DFT results

[r2SCAN meta-GGA] Sc2Zr2O7 (Fd-3m): electronic dielectric permittivity εel (r2SCAN meta-GGA) = 4.97